Computed values

- Co$_4$Ga$_3$Ge in R$\bar{3}$m: GGA-PBEsol lowest ω$_{opt}$(Γ) (< 0 if imaginary) 102.8 cm⁻¹
- Rb$_3$Nb$_2$S$_{11}$ in C2/c: GGA-PBEsol lowest ω$_{opt}$(Γ) (< 0 if imaginary) 21.95 cm⁻¹